Q: What does r²SCAN give for Rh₅V₂Ge [Pbam, orthorhombic]?
A: The Fermi-level density of states is 0.87 per eV per atom.

Q: What does r²SCAN give for Sc2NiSi [Amm2]?
A: The absorptive part of the interband relative permittivity at 3 eV is 10 and the absorptive part of the interband relative permittivity at 5 eV is 6.8.

Task: estimate the r²SCAN result for PtPd₃Ca₂Ge₄ [P-4m2, tetragonal].
Answer: abs. cross section per particle volume (small sphere in water, 400–700 nm) 36 μm²/μm³ and abs. cross section per particle volume (small sphere in water, 700–1350 nm) 3.7 μm²/μm³

Task: estimate the r²SCAN+rVV10 shifted to the HSE06 gap result for HgKRbO [Imm2, orthorhombic].
Answer: refractive index at 589 nm for light polarized along a 1.36, n (E ∥ b, λ = 589 nm) 2.55 and refractive index along the c axis at 589 nm 2.53

Q: What does r²SCAN+rVV10 give for C₁₄H₁₀BrN₃O₃ [P1, triclinic]?
A: The EFG Vzz (Br) is 73.9 ×10²¹ V/m², the electric field gradient asymmetry η at the bromine nucleus is 0.12, the magnitude of the Br quadrupole coupling constant is 552 MHz and the Br NQR frequency ν_NQR (highest line) is 277 MHz.

Q: What does HSE06 give for HfPS [Immm, orthorhombic]?
A: The calculated band gap with SOC is 0.00 eV.

Q: What does r²SCAN give for CuNiHfSc [F-43m, cubic]?
A: The abs. cross section per particle volume (small sphere in water, 400–700 nm) is 20 μm²/μm³ and the abs. cross section per particle volume (small sphere in water, 700–1350 nm) is 9.8 μm²/μm³.

Q: What does r²SCAN give for RhMnNbTi [P4mm, tetragonal]?
A: The magnitude of the Nb quadrupole coupling constant is 10.8 MHz, the Nb NQR frequency ν_NQR (highest line) is 1.80 MHz, the EFG Vzz (Mn) is 0.22 ×10²¹ V/m², the electric field gradient asymmetry η at the manganese nucleus is 0.00, the magnitude of the Mn quadrupole coupling constant is 1.76 MHz and the Mn NQR frequency ν_NQR (highest line) is 0.529 MHz.

Task: estimate the r²SCAN+SOC result for Li2BeI4 [I-42m].
Answer: VB spin splitting 0.00 meV and conduction-band spin splitting 0.00 meV

Q: What does r²SCAN give for Zr2CoCuSn2 [P3m1]?
A: The E_form is -0.5 eV atom⁻¹.

Q: What does r²SCAN give for Al₂Cu₂Pd₂HfMg [P-4m2, tetragonal]?
A: The reflectance (λ = 450 nm) is 45 %, the reflectance (λ = 550 nm) is 54 %, the reflectance (λ = 633 nm) is 57 % and the reflectance (λ = 650 nm) is 57 %.

Task: estimate the r²SCAN result for Sc4TiPt5 [P4/mmm].
Answer: Sc 3d PDOS per atom integrated over occupied states 1.8, EF-referenced center of mass of the occupied Sc 3d partial DOS -3.08 eV, Ti 3d PDOS per atom integrated over occupied states 2.8, EF-referenced center of mass of the occupied Ti 3d partial DOS -2.83 eV, Pt 5d PDOS per atom integrated over occupied states 9.0 and EF-referenced center of mass of the occupied Pt 5d partial DOS -3.94 eV